Calculated properties

With r2SCAN+rVV10, we obtain for a Hf atom (bonded to 4 N, and to 2 N of the surface) of intact adsorbed Hf(NMe2)4 on bare AlN(10-10) (coverage 0.59 per nm²) (remark: partly dissociated, with a bond stretched by over 18%) a shortest bond length Hf-N of 2.04 Å, a longest bond length Hf-N of 2.50 Å, a shortest bond length Hf-N (to the surface) of 2.24 Å, a longest bond length Hf-N (to the surface) of 2.32 Å and a height above the adsorbate-free surface's top heavy atom of 1.7 Å.
With HSE06, we obtain for Al-site Pb in Al$_4$Sb$_3$As (space group P$\bar{4}$3m) (an ordered alloy) (remark: this method missed its lab check on levels) an emission width at 300 K (hole capture at charge 0) of 0.22 eV.
With r2SCAN, we obtain for substitutional Zn on the Ni site in amorphous Ni$_{60}$Nb$_{40}$ (mean over sites) (remark: this method missed its lab check; a learned potential made the glass; only 2 sites gave a value; sites were chosen for an easy hop of the host's atom) an activation energy of the vacancy hop relative to Ni's own (barrier difference less binding) of -0.31 eV.
With binary-encounter-Bethe (BEB) theory on G0W0 levels//ωB97X-D3(BJ), we obtain for gaseous GaO(OH) (name: hydroxooxogallium) (remark: not checked against measurements) an electron energy at the peak of the ionization cross section of 92 eV.